When Sc4GeSiC2 (P-6m2) is calculated with r²SCAN, the 450 nm reflectance is 47 %, the 550 nm reflectance is 52 %, the 633 nm reflectance is 56 % and the 650 nm reflectance is 56 %.

We ran r²SCAN on Y2InSn (P21/m) and found that its imaginary part of the interband dielectric function at 3 eV is 12 and its imaginary part of the interband dielectric function at 5 eV is 11.

When Ba2ScUS6 (P21/c) is calculated with r²SCAN+rVV10, the shortest Sc–S bond length is 2.55 Å, the shortest U–S bond length is 2.59 Å and the shortest Ba–S bond length is 3.16 Å.

When TaFePt6 (P4/mmm) is calculated with r²SCAN, the E_f is -0.55 eV/atom.

When La3Ag2Ga9 (Immm) is calculated with r²SCAN, the E_f is -0.55 eV/atom.

When Cu2MnInS4 (I-42m) is calculated with r²SCAN with spin–orbit coupling, the magnetocrystalline anisotropy constant is -0.10 MJ/m³, the magnetocrystalline anisotropy energy is -0.10 meV per magnetic atom and the total spin magnetisation (μ₀M_spin) is 0.29 T.

When RbPbPS4 (Pnma) is calculated with r²SCAN+rVV10, the rubidium 4p occupation number per atom is 6.0, the mean energy of the filled rubidium 4p states measured from the valence band edge is -10.07 eV, the lead 6s occupation number per atom is 2.0, the mean energy of the filled lead 6s states measured from the valence band edge is -6.40 eV, the lead 6p occupation number per atom is 1.4 and the phosphorus 3p occupation number per atom is 2.8.

When CsOsF6 (R-3m) is calculated with r²SCAN, the net spin moment is 0.00 μB per atom.

When BaMgCuSn2 (I-4m2) is calculated with r²SCAN, the imaginary part of the interband dielectric function at 0.5 eV is 20, the imaginary part of the interband dielectric function at 0.75 eV is 12, the imaginary part of the interband dielectric function at 1 eV is 8.6, the imaginary part of the interband dielectric function at 1.25 eV is 19, the imaginary part of the interband dielectric function at 1.5 eV is 18 and the imaginary part of the interband dielectric function at 2 eV is 16.

We ran r²SCAN on La3RhGe2 (Pnma) and found that its lanthanum 5d occupation number per atom is 2.0, its mean energy of the filled lanthanum 5d states measured from the Fermi level is -2.00 eV, its lanthanum 4f occupation number per atom is 0.2, its mean energy of the filled lanthanum 4f states measured from the Fermi level is -1.52 eV, its rhodium 4d occupation number per atom is 8.3 and its mean energy of the filled rhodium 4d states measured from the Fermi level is -2.55 eV.

When PbMnI4 (C2/m) is calculated with HSE, the theoretical bandgap energy is 3.24 eV.

When NaTlAgCl3 (P21/m) is calculated with r²SCAN+rVV10, the electron density-of-states effective mass is 0.90 m₀, the effective density of states for electrons at T = 300 K is 2.1e+19 cm^-3, the gap to the next-higher conduction band is 1.40 eV, the mh* is 2.0 m₀, the hole density-of-states effective mass is 3.4 m₀ and the Nv at 300 K is 1.6e+20 cm^-3.